Computed values

We ran rev-vdW-DF2//r2SCAN+rVV10 on SOCl2 adsorbed on α-cristobalite SiO2(101) with 4.9 single silanols per nm² (coverage 0.61 per nm², intact) (remark: the same calculation in r2SCAN+rVV10 missed its lab check) and found that its adsorption energy (negative if bound) is -0.44 eV.